Q: What does DFT-LDA give for the (0001) surface of Ta2Nb5 (R-3m) (19.9 Å film)?
A: The work function is 4.20 eV.